DFT results

CdZn2Se3 in P3m1 was studied in DFT-PBEsol, where its single-crystal elastic constant C33 equals 109.5 GPa, its single-crystal elastic constant C44 equals 18.95 GPa, its Poisson's ratio ν_H in the Hill approximation equals 0.332, its polycrystalline longitudinal sound velocity equals 4.038 km/s, its isotropic aggregate V_S equals 2.025 km/s and its Debye temperature from elastic constants equals 233.5 K.